First-principles data

Q: What does LAK + Boltzmann transport with a constant mean free path give for orthorhombic Al3Pd5 (space group Pbam, #55) (r2SCAN cell and atomic positions, with b > a > c) (remark: not checked against measurements)?
A: The transverse orbital magnetoresistance Δρ/ρ (averaged over three axes, with field times mean free path at 100 T nm) is 2.6 %, the transverse orbital magnetoresistance Δρ/ρ (averaged over three axes, with field times mean free path at 1000 T nm) is 55 %, the longitudinal orbital magnetoresistance Δρ/ρ (averaged over three axes, with field times mean free path at 100 T nm) is 1.7 % and the longitudinal orbital magnetoresistance Δρ/ρ (averaged over three axes, with field times mean free path at 1000 T nm) is 26 %.

Q: What does r²SCAN+rVV10 with PBEsol's Born charges and ε∞ give for the 8-formula-unit SrTiO3 perovskite supercell with 4 Ba substituted for Sr (one quasi-random cell, (001) film at -1% biaxial strain, space group P42mc, pseudocubic axes a ≤ b, single domain at 0 K and fixed strain) (remark: this method missed its lab check; for one orientation of the dopants; the cell is polar, so this may be a frozen ferroelectric's response; omits the quantum motion that keeps real SrTiO3 non-polar)?
A: The permittivity between fields of ±1 MV/cm (normal to the film) is 38.7, the polarization induced by 1 MV/cm (normal to the film, in the stiffer sense) is 3.07 μC/cm² and the energy density stored at 1 MV/cm (normal to the film, in the stiffer sense) is 1.54 J/cm³.

Task: estimate the r²SCAN+rVV10//rev-vdW-DF2 result for CH2NH(ads) on TiN(100) with N/Ti termination (remark: the same calculation in rev-vdW-DF2 missed its lab check on binding energies).
Answer: harmonic free energy of adsorption at 10 Pa (200 °C) 0.08 eV, harmonic free energy of adsorption at 10 Pa (300 °C) 0.32 eV and harmonic free energy of adsorption at 10 Pa (400 °C) 0.55 eV

Q: What does r2SCAN meta-GGA give for a substitutional W impurity at the Zr site (WZr) in monoclinic O2Zr (space group P2_1/c, #14) (M_tot = 2 μ_B at q = 0, M_tot = 3 μ_B at q = -1) (remark: from an extrapolated curve; such barriers missed their lab check, and real ones can be far lower)?
A: The classical capture barrier from the configuration-coordinate curves (electron capture at charge 0) is 0.28 eV and the Marcus capture barrier (electron capture at charge 0) is 0.26 eV.

Q: What does harmonic transition-state theory on RPBE//rev-vdW-DF2 give for the reaction SiH2Cl* → SiHCl* + H* on Si-terminated C49-TiSi2(021) (axes a < c < b) (remark: the barrier may be too low, as DFT didn't follow the whole path)?
A: The log10 of the forward rate constant in s⁻¹ (200 °C) is 7.5, the log10 of the forward rate constant in s⁻¹ (300 °C) is 8.5, the log10 of the forward rate constant in s⁻¹ (400 °C) is 9.2 and the log10 of the backward rate constant in s⁻¹ (300 °C, per site at unit coverages) is 6.5.

Q: What does RPBE//rev-vdW-DF2 give for *CH3NHCH → *CH3NHC + *H over W(110) (remark: not checked against measurements)?
A: The reaction energy (each species adsorbed separately) is -0.61 eV.

Q: What does r²SCAN + Boltzmann transport with electron-phonon scattering give for cubic InPd3 (space group Pm-3m, #221) (remark: this method missed its lab check)?
A: The phonon-limited resistivity at 295 K is 9.92 μΩ cm and the electron mean free path at 295 K, as ρλ over the phonon-limited resistivity is 10.0 nm.

Q: What does CCSD(T)//ωB97X-D3(BJ) give for gaseous Ge(OH)4 (name: tetrahydroxygermane) (remark: not checked against measurements)?
A: The vertical ionization energy is 12.11 eV, the adiabatic ionization energy is 11.14 eV, the adiabatic electron affinity is -0.14 eV and the anion vertical detachment energy is 2.12 eV.